formula; space group; system; functional; remark; highest zone-center phonon [cm-1]
SrZrSeO6; P312; on the lattice of SrZrTeO6; DFT-PBEsol; without LO-TO splitting; 627
In3GaSe3S; Cm; at 2 GPa; r2SCAN+D3(BJ); without LO-TO splitting; 298
L12 Ni3Co; Pm-3m; -; DFT-PBEsol; without LO-TO splitting; 290
CuAlSe2; P42/m; ε_biax = +2.25% in the (001) plane, all other strains zero; DFT-HSE06; without LO-TO splitting; 440
NaVNiAs2; I-4m2; -; DFT-r2SCAN; without LO-TO splitting; 317
La2Al2TeSe3; Pm; -; DFT-PBEsol; without LO-TO splitting; 311
MgHgTe2; I-42d; at 3 gigapascals; PET-OMAD-S (machine-learned potential); without LO-TO splitting; 279
Cd4SSe3; I-42m; -; DFT-PBEsol; without LO-TO splitting; 263